the aqueous cleavage of the Al-As bond of Al(OH)2(H2O)-AsH2 (a cluster model of AlAs) by OH⁻, 3 further explicit waters, etchant at 1 mol/L, hydrolysis | ωB97M-V/C-PCM//B3LYP-D4 (remark: this method missed its lab check; includes the metal's uptake of water; the metal may hold too few waters) | ΔG of the reactant complex vs. separated reactants (25 °C): -84.3 kJ/mol | Gibbs energy of the first transition state relative to the separated reactants, Al-As breaks, 25 °C: -63.4 kJ/mol | ΔG_INT relative to infinitely separated reactants (bond cleaved, no new group besides water bound to the metal), 25 °C: -81.2 kJ/mol | relative free energy of the product complex (PC) at 25 °C, with the sum of the isolated reactants set to zero: -139.6 kJ/mol
Ti silicate Ti-O scission by HF2⁻ (Ti(OSiH3)2(OH)-OSiH3 cluster, aqueous phase), explicit solvation by 3 further H2O, 1 mol dm⁻³ etchant, mechanism in which the metal first coordinates the new ligand | ωB97M-V/C-PCM//B3LYP-D4 (remark: this method missed its lab check; includes the metal's uptake of water; the metal may hold too few waters; forms with a further bridge, which can be much lower, were left out) | ΔG of the reactant complex vs. separated reactants (25 °C): 14.4 kJ/mol | ΔG‡(TS1) vs. separated reactants (Ti–F formation + H transfer, 25 °C): 22.4 kJ/mol | G(first intermediate) − G(separated reactants) at 25 °C (intermediate with the bond intact and a new non-water group on the metal): -26.6 kJ/mol | Gibbs free energy change ΔG on going from the separated reactants to the second TS (Ti–F bond formation) at 25 °C: 16.0 kJ/mol | second-intermediate free energy referenced to the free reactants (bond not yet broken, entering group other than water bonded to the metal, 25 °C): -51.2 kJ/mol | ΔG‡ for H transfer via TS3 measured from the separated reactants at 25 °C: -7.5 kJ/mol
the aqueous cleavage of the Si-N bond of SiF3-NHSiH3 (a cluster model of silicon nitride) by HF, 4 further explicit waters, etchant at 1 mol/L, associative path | DLPNO-CCSD(T)/CBS//B3LYP-D4 plus ωB97M-V/SMD solvation (remark: this method missed its lab check) | ΔG of the reactant complex vs. separated reactants (25 °C): 32.7 kJ/mol | ΔG‡(TS1) vs. separated reactants (Si–F formation + H transfer, 25 °C): 36.9 kJ/mol | ΔG(INT1, adduct) at 25 °C relative to separated reactants: 2.2 kJ/mol | Gibbs free energy of the second transition state (H transfer) relative to the separated reactants at 25 °C: 5.8 kJ/mol | G_rel of intermediate 2 (adduct, 25 °C, reference: reactants at infinite separation): -17.7 kJ/mol | G_rel of the 3rd TS (Si-O bond-forming step, T = 25 °C, zero at separated reactants): -7.8 kJ/mol
the aqueous cleavage of the Si-O bond of Si(OH)2F-OSi(OH)3 (a cluster model of SiO2) by HF2⁻, 3 further explicit waters, etchant at 1 mol/L, associative path | DLPNO-CCSD(T)/CBS//B3LYP-D4 plus ωB97M-V/SMD solvation (remark: this method missed its lab check) | ΔG of the reactant complex vs. separated reactants (25 °C): -2.8 kJ/mol